Compound	Space group	Theory	Result	measured
Ba10Ge7O3	P-6m2	r²SCAN	ρ 5.19 g/cc; decomposition energy (negative if stable) 40 meV/atom; cohesion energy 4.09 eV/atom	-
FeOsSi2	P21	r²SCAN	ρ 10.11 g/cc; decomposition energy (negative if stable) 56 meV/atom; cohesion energy 5.85 eV/atom; total DOS at the Fermi energy 0.28 per eV per atom	-
AgScS2	P-3m1	r²SCAN	ρ 4.67 g/cc; decomposition energy (negative if stable) -4 meV/atom; cohesion energy 4.61 eV/atom	-
Y2VO5	C2/c	r²SCAN+U	ρ 4.57 g/cc; decomposition energy (negative if stable) 68 meV/atom	-
MgZrN2	I41/amd	r²SCAN	ρ 5.21 g/cc; decomposition energy (negative if stable) -112 meV/atom; cohesion energy 5.85 eV/atom	-
Ba8SrB6N12	Pm-3m	r²SCAN	ρ 4.65 g/cc; decomposition energy (negative if stable) -2 meV/atom; cohesion energy 5.41 eV/atom	-
Er3TlS	Pnma	r²SCAN	ρ 9.82 g/cc; decomposition energy (negative if stable) 8 meV/atom; total DOS at the Fermi energy 0.48 per eV per atom	-
BeHgGe2As4	I-4	r²SCAN	ρ 6.05 g/cc; decomposition energy (negative if stable) 59 meV/atom; cohesion energy 3.02 eV/atom	-
ScMnSi	P-62m	r²SCAN	ρ 4.30 g/cc; decomposition energy (negative if stable) 8 meV/atom; cohesion energy 4.64 eV/atom; total DOS at the Fermi energy 0.56 per eV per atom	density = 4.44 g/cm³ (Fe2P type, X-ray density, X-ray diffraction)
Rb3Cd7	Cmmm	r²SCAN	ρ 5.01 g/cc; decomposition energy (negative if stable) 32 meV/atom; cohesion energy 1.03 eV/atom; total DOS at the Fermi energy 0.63 per eV per atom	-
CuZnGaSe3	C2221	r²SCAN+rVV10	ρ 5.53 g/cc; decomposition energy (negative if stable) 4 meV/atom; cohesion energy 3.47 eV/atom	-
LiNbF6	R-3	r²SCAN	ρ 3.34 g/cc; decomposition energy (negative if stable) -84 meV/atom; cohesion energy 5.04 eV/atom	-
NaGaGe2O6	C2/c	r²SCAN	ρ 4.87 g/cc; decomposition energy (negative if stable) -6 meV/atom; cohesion energy 4.82 eV/atom	-
ordered ZrSn1.5Si0.5	Pmma	r²SCAN	ρ 7.25 g/cc; decomposition energy (negative if stable) 150 meV/atom; cohesion energy 4.70 eV/atom; total DOS at the Fermi energy 0.26 per eV per atom	-
Li3Ti2V3O10	P1	r²SCAN+U	ρ 3.91 g/cc; decomposition energy (negative if stable) 45 meV/atom	-
CaRhIn4	Pmma	r²SCAN	ρ 7.24 g/cc; decomposition energy (negative if stable) -7 meV/atom; cohesion energy 3.37 eV/atom; total DOS at the Fermi energy 0.21 per eV per atom	-
ordered Mg0.2Hg0.8Te	I-4	r²SCAN+rVV10	ρ 7.06 g/cc; decomposition energy (negative if stable) 11 meV/atom; cohesion energy 2.05 eV/atom	-
BaSr2O3	P-3m1	r²SCAN	ρ 5.40 g/cc; decomposition energy (negative if stable) 20 meV/atom; cohesion energy 5.24 eV/atom	-
Sr2CaP2	Cmc21	r²SCAN+rVV10	ρ 3.10 g/cc; decomposition energy (negative if stable) 23 meV/atom; cohesion energy 3.93 eV/atom	-
Ba2NiRuO6	Fm-3m	r²SCAN	ρ 6.88 g/cc; decomposition energy (negative if stable) 61 meV/atom; cohesion energy 5.20 eV/atom; total DOS at the Fermi energy 0.69 per eV per atom	-
Ag2ZnSnS4 (silver zinc tin sulfide)	I-42m	r²SCAN+rVV10	ρ 4.86 g/cc; decomposition energy (negative if stable) 27 meV/atom; cohesion energy 3.44 eV/atom	Ag2ZnSnS4 (pirquitasite, I-4): density = 4.822 g/cm³ (calculated from X-ray cell, X-ray diffraction)
Rb2InTe2	P21/c	r²SCAN+rVV10	ρ 4.21 g/cc; decomposition energy (negative if stable) 28 meV/atom; cohesion energy 2.83 eV/atom	-
beta-NaFeO2-type lithium thioindate	-	r²SCAN	ρ 3.37 g/cc; decomposition energy (negative if stable) -63 meV/atom; cohesion energy 3.61 eV/atom	density = 3.52 g/cm³ (single crystal, as-grown, yellowish)
CaPd2Ge2	I4/mmm	r²SCAN	ρ 7.04 g/cc; decomposition energy (negative if stable) -26 meV/atom; cohesion energy 4.34 eV/atom; total DOS at the Fermi energy 0.50 per eV per atom	-